DFT results

| crystal | space group | system | method | remark | result |
|---|---|---|---|---|---|
| Co2RuSi | Fm-3m | - | PBE+D2 | - | magnetization M 1.0 μB/atom |
| HgPbF$_6$ | P4/mmm | - | LDA | - | volume per atom 20 Å³/atom |
| WMoS$_3$Se | P3m1 | +1.2% biaxial strain parallel to (0001) | GW (G0W0@PBE) | - | calculated band-gap energy 1.2 eV |
| SnGeO4 | Cmmm | +1.5% uniaxial strain along [100], other dimensions held | CHGNet 0.3.0 (machine-learned potential) | - | strain energy E$_s$ 2.920 meV atom⁻¹; uniaxial stress (tension positive) 5.050 GPa |
| SiTiN$_2$ | R$\bar{3}$m | at a pressure of 15 GPa | GGA-PBE | - | volume per atom 8 Å³/atom |
| MoSSe | P6$_3$mc | - | optB88-vdW | - | formation enthalpy -0.9 eV/atom |
| TiHfCSi | R3m | - | SevenNet-l3i5 (machine-learned potential) | without LO-TO splitting | highest Γ-point phonon frequency 569 cm^-1 |
| Ba3Ti2SnO9 | Pmm2 | - | GGA-PBEsol | doubtful | directionally averaged hole effective mass (harmonic mean) 1.167 m_0 |
| WO$_3$ | Pm$\bar{3}$m | - | PET-OMAD-S (machine-learned potential) | - | isotropic shear modulus μ (Hill approximation) 125.0 GPa; modulus of elasticity (Hill average) 318.3 GPa; stiffness matrix element C11 614.2 GPa; stiffness matrix element C12 43.81 GPa; stiffness matrix element C44 66.56 GPa; VRH Poisson's ratio 0.273 |
| Ga$_5$Al$_3$N$_8$ | Cm | ε_[001] = +2%, uniaxial | HSE06@PBE | - | calculated E$_g$ (direct) 3.862 eV |
| RbYOSe | Pmm2 | lattice parameters set to RbLaOSe values | GGA-PBEsol | - | calculated band-gap energy 0.7 eV |
| MgZn$_7$Se$_8$ | Pm | - | SevenNet-l3i5 (machine-learned potential) | - | lowest Γ-point phonon frequency excluding acoustic modes (imaginary reported as negative) 36.32 cm^-1 |